rev-vdW-DF2 on r2SCAN+rVV10 geometries predicts that one N2 molecule in ZrO₂ glass (at one cell's bottleneck, in a ring of 6 Zr and 6 O atoms, centred 1.32 Å from the nearest atom of the undisturbed glass, closest contact N to O 2.09 Å) (remark: not checked against measurements; a learned potential made the glass; bonds of the glass change; for the intact gas, which may also react with the glass; a lower path may be missing) has an activation energy for permeation, from the gas phase to the top of the easiest path through the glass of 5.21 eV and a diffusion activation energy ED (maximum along the most favourable pathway through the glass, measured from the most stable site) of 4.04 eV.

r2SCAN+rVV10 predicts that one NH3 molecule in porous low-k organosilicate glass (SiCOH) with two methyl groups per three Si atoms (simulated as Si₂₇C₁₈O₄₅H₅₄) (at one cell's bottleneck, centred 2.65 Å from the nearest atom of the undisturbed glass, closest contact N to H 2.60 Å) (remark: not checked against measurements; the glass is a bond-switching model) has an activation energy for permeation, from the gas phase to the top of the easiest path through the glass of -0.22 eV, a diffusion activation energy ED (maximum along the most favourable pathway through the glass, measured from the most stable site) of 0.15 eV and a permeation-barrier zero-point correction ΔE_ZPE of 0.03 eV.

r2SCAN on r2SCAN+rVV10 geometries predicts that one HF molecule in a-Si:H with 10 at.% H (H₁₂Si₁₀₈ model) (at one cell's bottleneck, in a ring of 16 Si atoms, centred 1.39 Å from the nearest atom of the undisturbed glass, closest contact H to H 1.22 Å) (remark: not checked against measurements; a learned potential made the glass; for the intact gas, which may also react with the glass) has an activation energy for permeation, from the gas phase to the top of the easiest path through the glass of 0.86 eV and a diffusion activation energy ED (maximum along the most favourable pathway through the glass, measured from the most stable site) of 1.04 eV.

rev-vdW-DF2 on r2SCAN+rVV10 geometries gives one Ne atom in hydrogenated amorphous silicon carbonitride (SiCN:H) with 21% H (modelled as Si46N32C26H28) (remark: not checked against measurements; the glass is a bond-switching model; in some cells the top is approximate, as no saddle converged) a median percolation barrier for permeation through 5 glass cells, each measured from the free gas of 1.22 eV.

r2SCAN on r2SCAN+rVV10 geometries predicts that one H2O molecule in amorphous SiOCN with 11% H (modelled as Si40O40N18C10H14) (at one cell's bottleneck, in a ring of 10 Si, 3 C, 2 N and 5 O atoms, centred 2.29 Å from the nearest atom of the undisturbed glass, closest contact H to O 1.59 Å) (remark: not checked against measurements; the glass is a bond-switching model; for the intact gas, which may also react with the glass) has an activation energy for permeation, from the gas phase to the top of the easiest path through the glass of 0.31 eV and a diffusion activation energy ED (maximum along the most favourable pathway through the glass, measured from the most stable site) of 0.88 eV.

PBE0-D3(BJ) on r2SCAN+rVV10 geometries gives one Xe atom in amorphous SiOC (9 at.% C, no H, modeled as Si₄₂C₁₀O₆₄) (at one cell's bottleneck, in a ring of 10 Si, 1 C and 9 O atoms, centred 2 Å from the nearest atom of the undisturbed glass, closest contact Xe to O 2.75 Å) (remark: not checked against measurements; the glass is a bond-switching model) an activation energy for permeation, from the gas phase to the top of the easiest path through the glass of 1.89 eV and a diffusion activation energy ED (maximum along the most favourable pathway through the glass, measured from the most stable site) of 2.36 eV.

r2SCAN+rVV10 gives one CH4 molecule in amorphous SiBCN containing 8 atomic percent hydrogen (modeled as Si₂₈B₂₄N₅₄C₈H₁₀) (remark: not checked against measurements; the glass is a bond-switching model; for the intact gas, which may also react with the glass) a median percolation barrier for permeation through 5 glass cells, each measured from the free gas of 1.95 eV and an E_top − E_gas for permeation, ZPE included (highest point of the easiest path through the glass above the free-gas level, 5-cell median) of 2.11 eV.

r2SCAN+rVV10 predicts that one Ne atom in Si₂N₂O glass (remark: not checked against measurements; a learned potential made the glass) has a median percolation barrier for permeation through 5 glass cells, each measured from the free gas of 1.74 eV, an E_top − E_gas for permeation, ZPE included (highest point of the easiest path through the glass above the free-gas level, 5-cell median) of 1.79 eV, a median diffusion barrier over 5 cells (highest point on the lowest-barrier path through the glass, relative to the lowest-energy site) of 1.78 eV and an E_top − E_site for diffusion, ZPE included (highest point of the easiest path through the glass above the lowest-energy site, 5-cell median) of 1.80 eV.

r2SCAN on r2SCAN+rVV10 geometries predicts that one CH4 molecule in Si₄₄N₆₂H₂₆ model of a-SiN:H with 20% hydrogen content (at one cell's bottleneck, in a ring of 9 Si and 9 N atoms, centred 1.23 Å from the nearest atom of the undisturbed glass, closest contact H to H 1.59 Å) (remark: not checked against measurements; the glass is a bond-switching model) has an activation energy for permeation, from the gas phase to the top of the easiest path through the glass of 3.58 eV and a diffusion activation energy ED (maximum along the most favourable pathway through the glass, measured from the most stable site) of 2.96 eV.

r2SCAN+rVV10 gives one Kr atom in Al₂O₃ glass (at one cell's bottleneck, in a ring of 6 Al and 6 O atoms, centred 1.17 Å from the nearest atom of the undisturbed glass, closest contact Kr to Al 2.39 Å) (remark: not checked against measurements; a learned potential made the glass; bonds of the glass change; a lower path may be missing) an activation energy for permeation, from the gas phase to the top of the easiest path through the glass of 7.30 eV, a diffusion activation energy ED (maximum along the most favourable pathway through the glass, measured from the most stable site) of 6.10 eV and a permeation-barrier zero-point correction ΔE_ZPE of 0.03 eV.

PBE0-D3(BJ) on r2SCAN+rVV10 geometries gives one H2 molecule in TiO₂ glass (remark: not checked against measurements; a learned potential made the glass; for the intact gas, which may also react with the glass; in some cells a lower path may be missing) a median percolation barrier for permeation through 5 glass cells, each measured from the free gas of 1.40 eV and a median diffusion barrier over 5 cells (highest point on the lowest-barrier path through the glass, relative to the lowest-energy site) of 1.30 eV.

r2SCAN+rVV10 predicts that one triplet O2 molecule in Si₂₂C₂₂O₃₃H₆₆ model of organosilicate glass (SiCOH) with a methyl-to-silicon ratio of 1 (at one cell's bottleneck, centred 1.5 Å from the nearest atom of the undisturbed glass, closest contact O to H 2.47 Å) (remark: not checked against measurements; the glass is a bond-switching model; the search can miss sites where the gas takes an electron or reacts; the gas only turns or shifts at the saddle; the top is approximate, as no saddle converged) has an activation energy for permeation, from the gas phase to the top of the easiest path through the glass of 0.06 eV, a diffusion activation energy ED (maximum along the most favourable pathway through the glass, measured from the most stable site) of 0.32 eV and a permeation-barrier zero-point correction ΔE_ZPE of 0.03 eV.

r2SCAN on r2SCAN+rVV10 geometries predicts that one Ar atom in amorphous SiO₂ (low density) (remark: not checked against measurements; the glass is a bond-switching model; in some cells the top is approximate, as no saddle converged) has a median percolation barrier for permeation through 5 glass cells, each measured from the free gas of 0.19 eV and a median diffusion barrier over 5 cells (highest point on the lowest-barrier path through the glass, relative to the lowest-energy site) of 0.29 eV.

PBE0-D3(BJ) on r2SCAN+rVV10 geometries predicts that one H2 molecule in a-SiOₓ (x = 1.75, Si₄₀O₇₀ model) (at one cell's bottleneck, in a ring of 8 Si and 7 O atoms, centred 2.58 Å from the nearest atom of the undisturbed glass, closest contact H to O 2.63 Å) (remark: not checked against measurements; the glass is a bond-switching model) has an activation energy for permeation, from the gas phase to the top of the easiest path through the glass of 0.07 eV and a diffusion activation energy ED (maximum along the most favourable pathway through the glass, measured from the most stable site) of 0.23 eV.

r2SCAN+rVV10 gives one HCl molecule in bridged organosilica glass (SiCOH) with 25% CH₂ and 75% O bridges (simulated as Si₃₂C₁₆O₄₈H₃₂) (at one cell's bottleneck, in a ring of 9 Si, 3 C and 6 O atoms, centred 2.11 Å from the nearest atom of the undisturbed glass, closest contact H to O 1.87 Å) (remark: not checked against measurements; the glass is a bond-switching model; the top is approximate, as no saddle converged) an activation energy for permeation, from the gas phase to the top of the easiest path through the glass of 0.63 eV, a diffusion activation energy ED (maximum along the most favourable pathway through the glass, measured from the most stable site) of 1.10 eV and a permeation-barrier zero-point correction ΔE_ZPE of 0.06 eV.

r2SCAN+rVV10 gives one Ne atom in non-crystalline sp² BN (remark: not checked against measurements; the glass is a bond-switching model) a median percolation barrier for permeation through 5 glass cells, each measured from the free gas of 1.56 eV and an E_top − E_gas for permeation, ZPE included (highest point of the easiest path through the glass above the free-gas level, 5-cell median) of 1.60 eV.